Ta2PdS6 [C2/m, No. 12], point defect In_Pd, 1 in 5 | r2SCAN+rVV10 | DOS near E_F (about ±0.4 eV) 0.106 states/eV per atom
W2S3Se [P21/m, No. 11], two-dimensional (2D) nanosheet, 2 layers | HSEsol | theoretical band gap 1.85 eV